{"compound": "ThWSi2", "space_group": "Pnma", "system": "(011) surface", "method": "r2SCAN+rVV10", "electron work function [eV]": 3.24}
{"compound": "Al5Ge", "space_group": "Cmmm, #65", "system": "(1 1 0) facet", "method": "r2SCAN meta-GGA", "electron work function [eV]": 4.37}
{"compound": "Mg4Hg", "space_group": "I4/m", "system": "(110) surface", "method": "r2SCAN meta-GGA", "electron work function [eV]": 3.78}
{"compound": "VTa2B4", "space_group": "Immm, #71", "system": "(0 1 5) facet", "method": "r2SCAN meta-GGA", "electron work function [eV]": 4.76}